Simulation summary

When La2FeO4 [I4/mmm] is calculated with DFT-LDA, the net magnetic moment is 0.4 μB/atom.

When CdMnZnSe3 [Imm2, No. 44] is calculated with DFT (PBEsol) (remark: not the ground state), the net magnetic moment is 0.8 μB/atom.

We ran DFT (PBE) on Na3FeO4 [Pmn21] (+1.6% biaxial strain in the (001) plane) and found that its net magnetic moment is 0.4 μB/atom.

When HfWCoSi2 [I-4m2] (+3% biaxial strain in the (001) plane) is calculated with DFT (PBEsol), the net magnetic moment is 0.1 μB/atom.

When MoWRu4Co2 [P-6m2, No. 187] (-1% (0001) biaxial strain) is calculated with DFT (PBE), the net magnetic moment is 0.4 μB/atom.

We ran optB88-vdW on CoRu2Ni [Cm, No. 8] and found that its net magnetic moment is 0.3 μB/atom.

We ran DFT (r2SCAN) on Pb2TiCrO6 [P4/mmm, No. 123] and found that its net magnetic moment is 0.2 μB/atom.

We ran DFT-LDA on CoAgCu2 [C2/m, No. 12] (+3% (001) biaxial strain) and found that its net magnetic moment is 0.4 μB/atom.

We ran DFT (PBEsol) on Ru4CoPtNi2 [P4/mmm, No. 123] and found that its net magnetic moment is 0.3 μB/atom.

When Co10NiCu [P3m1, No. 156] ((0001) biaxial strain, ε∥ = +1.6%, ε⊥ = 0) is calculated with DFT (PBE) (remark: doubtful), the net magnetic moment is 1.5 μB/atom.

When HMnO2 [Pmn21] is calculated with DFT (r2SCAN) (remark: not the ground state), the net magnetic moment is 1.0 μB/atom.

When MnFePd3Ni3 [P-4m2, No. 115] (-0.8% (100) biaxial strain) is calculated with DFT (PBEsol), the net magnetic moment is 1.2 μB/atom.

When a sheet of Fe2PCl (uniaxial ε = -1% along the shortest lattice translation) is calculated with DFT (PBEsol) (remark: doubtful: the cells may differ in a second way, such as a distortion that only some of them made, so their differences needn't come from the stated change), the net magnetic moment is 1.1 μB/atom.

When NiIrCl6 [C2, No. 5] is calculated with DFT-LDA, the net magnetic moment is 0.1 μB/atom.

When a sheet of V2S3Se (in-plane strain: +4%, biaxial) is calculated with r2SCAN+rVV10, the net magnetic moment is 0.3 μB/atom.

We ran MS2 on B2 AuMn [Pm-3m, No. 221] (remark: not the ground state) and found that its net magnetic moment is 2.1 μB/atom.